Simulation summary

compound & case & theory & remark & result \\
\hline
bare Mo(110) & Cl atom (in ClMo; bonded to Mo) of reacted MoCl5 (split into ClMo (on Mo) and 4 × Cl (on Mo)), coverage 0.89 per nm² & PBEsol ΔSCF on r2SCAN+rVV10 geometries & its lab check passed, but had no case like this; other products may be lower; a charge-transfer final state, so the main line may lie higher & Cl 2p3/2 core-level binding energy relative to EF (calibrated against one experimental peak) 197.98 eV \\
bare (110) surface of rutile TiO2 & Cl atom (bonded to Ti of the surface) of the adsorbed product of the step HfCl4 → HfCl3* + Cl*, coverage 0.87 × 10¹⁴ cm⁻² & PBEsol ΔSCF on r2SCAN+rVV10 geometries & its lab check passed, but had no case like this; the product may have lower forms & Cl 2p3/2 core-level binding energy (CLBE, from the surface's pre-adsorption vacuum level, aligned to one measured peak) 203.91 eV \\
(101) face of alpha-cristobalite SiO2 carrying 4.9 hydroxyls per square nanometre as single silanols & Cl atom (in C3H7ClSi; bonded to Si; accepting an H bond from O) of the adsorbed product of the step O-Si(nPr)Cl2* + H → O-Si(nPr)Cl* + HCl (earlier: Si(nPr)Cl3 binds at O-H and loses Cl as HCl), coverage 0.61 × 10¹⁴ cm⁻² & HSE06 ΔSCF on r2SCAN+rVV10 geometries & its lab check passed, but had no case like this; the product may have lower forms & Cl 2p3/2 core-level binding energy (CLBE, from the surface's pre-adsorption vacuum level, aligned to one measured peak) 205.43 eV \\
amorphous HfO2 between TiN(001) electrodes with 5.2 more O per nm² & added Cl atom (bonded to 4 Ti at 2.40 to 2.55 Å and 1 Hf at 2.90 Å; in the electrode's outer plane) at Cl on N's site (in the electrode's outer plane) in a stack & PBEsol ΔSCF on r2SCAN geometries & atoms' shifts narrowly missed their lab check; one small model of the interface; the stack has a lower, rebuilt form; includes a wider rearrangement of the stack; atoms move off their sites; the oxide's binding energies are probably too high & Cl 2p3/2 core-level binding energy referenced to EF and calibrated against one experimental peak 200.03 eV \\
TiSi2(001) (Strukturbericht C54, clean surface) & Cl atom (in Cl3Si; bonded to Si) of reacted SiCl4 (split into Cl3Si (on Si and Ti) and Cl (on Ti)), coverage 0.64 × 10¹⁴ cm⁻² & PBEsol ΔSCF on r2SCAN+rVV10 geometries & its lab check passed, but had no case like this; the thin slab distorts; the surface is metastable, as it has a lower form; other products may be lower & Cl 2p3/2 core-level binding energy relative to EF (calibrated against one experimental peak) 199.93 eV \\
hydroxylated monoclinic HfO2 (-111) facet with 2.3 terminal OH and 2.3 μ-OH groups per nm² & Cl atom (in Cl3Zr; bonded to Zr, and to Hf of the surface; one of 2 alike) of reacted ZrCl4 (split into Cl3Zr (on Hf and O) and Cl (on Hf)), coverage 0.76 × 10¹⁴ cm⁻² & PBEsol ΔSCF on r2SCAN+rVV10 geometries & its lab check passed, but had no case like this; other products may be lower & Cl 2p3/2 core-level binding energy (CLBE, from the surface's pre-adsorption vacuum level, aligned to one measured peak) 203.79 eV \\
bare Ir(111) & Cl atom (bonded to Zr) of intact adsorbed ZrCl4, coverage 0.98 per nm² & RPBE ΔSCF on r2SCAN+rVV10 geometries & its lab check passed, but had no case like this & Cl 2p3/2 core-level binding energy relative to EF (calibrated against one experimental peak) 198.07 eV \\
a-Al2O3 with OH coverage of 7.2 nm⁻² & Cl atom (bonded to Si) of intact adsorbed Si(nPr)Cl3, coverage 0.90 × 10¹⁴ cm⁻² & r2SCAN ΔSCF on r2SCAN+rVV10 geometries & its lab check passed, but had no case like this; one small patch, and a learned potential made the glass; the surface is metastable, as it has a lower form; at best metastable, as a reacted form is lower; a bond of the surface opens & Cl 2p3/2 core-level binding energy (CLBE, from the surface's pre-adsorption vacuum level, aligned to one measured peak) 204.89 eV \\
bare RuAl(110) & Cl atom (bonded to Al and 2 Ru of the surface) of reacted ClF3 (split into Cl (on Al and Ru), F (on Al and Ru) and 2 × F (on Al)), coverage 1.00 per nm² & r2SCAN ΔSCF on r2SCAN+rVV10 geometries & its lab check passed, but had no case like this; other products may be lower & Cl 2p3/2 core-level binding energy relative to EF (calibrated against one experimental peak) 198.79 eV \\
pristine ruthenium (0001) substrate & Cl atom (in Cl2Si; bonded to Si, and to Ru of the surface) of reacted SiHCl3 (split into Cl2Si (on Ru), H (on Ru) and Cl (on Ru)), coverage 0.99 × 10¹⁴ cm⁻² & r2SCAN ΔSCF on r2SCAN+rVV10 geometries & its lab check passed, but had no case like this; other products may be lower & Cl 2p3/2 core-level binding energy relative to EF (calibrated against one experimental peak) 198.78 eV \\
(2×1)-reconstructed Si(100) surface with one Si–OH and one Si–H per dimer, all Si–OH on the same side of the row & Cl atom (bonded to Al; one of 3 alike) of intact adsorbed AlCl3, coverage 0.85 × 10¹⁴ cm⁻² & PBEsol ΔSCF on r2SCAN+rVV10 geometries & its lab check passed, but had no case like this & Cl 2p3/2 core-level binding energy (CLBE, from the surface's pre-adsorption vacuum level, aligned to one measured peak) 203.47 eV \\
pristine tungsten (110) substrate & Cl atom (bonded to Mo, and to 2 W of the surface) of intact adsorbed MoO2Cl2, coverage 0.88 × 10¹⁴ cm⁻² & RPBE ΔSCF on r2SCAN+rVV10 geometries & its lab check passed, but had no case like this; partly dissociated, with a bond stretched by over 18%; at best metastable, as a reacted form is lower & Cl 2p3/2 core-level binding energy relative to EF (calibrated against one experimental peak) 199.09 eV \\